1. Sc2FeRu3 [#166], recoil-free γ-ray resonance absorption by ruthenium-99: r²SCAN isomeric shift of ruthenium referred to Ru metal 0.20 mm/s, quadrupole coupling eQV_zz at the Ru site 0.26 mm/s, principal EFG component Vzz at the Ru site 3.37 ×10²¹ V/m², EFG asymmetry (Ru) 0.50
2. LiHgPS4 [#82]: r²SCAN minimum phosphorus–sulfur bond distance d_min 2.05 Å, minimum lithium–sulfur bond distance d_min 2.43 Å, minimum mercury–sulfur bond distance d_min 2.56 Å
3. PbMgNiO4 [#74]: r2SCAN+U formation energy per atom -1.66 eV/atom
4. DyHoCF2 [#156]: HSE (remark: 4f levels left out) theoretical Eg 1.90 eV
5. Cs2Pa3NpO12 [#166]: r2SCAN shifted to the HSE06 gap theoretical absorption threshold measured from the band-gap energy 0.93 eV, photon energy at which the direct absorption coefficient reaches 10 μm⁻¹ 3.81 eV, direct absorption coefficient at 589 nm 0.00 per μm, ideal solar conversion efficiency of a 0.5 micron thick PV cell without phonon-assisted absorption 0.8 %
6. TaZn2Ga4 [#139]: r²SCAN Bader volume averaged over Ta sites 15.8 Å3, Bader volume averaged over Zn sites 15.3 Å3, Bader volume averaged over Ga sites 17.6 Å3
7. TiTa2Au [#99]: r²SCAN Bader volume averaged over Ti sites 11.0 Å3, Bader volume averaged over Ta sites 17.8 Å3, Bader volume averaged over Au sites 22.9 Å3
8. YCr2Si2C [#123]: r²SCAN ωp 2.56 eV, Fermi velocity vF (rms) 2.77 ×10⁵ m/s, ρ·λ 22.5 ×10⁻¹⁶ Ω m², minimum unscreened plasma frequency 2.28 eV, maximum Drude plasma frequency 2.69 eV, resistivity × MFP along the best axis 19.3 ×10⁻¹⁶ Ω m²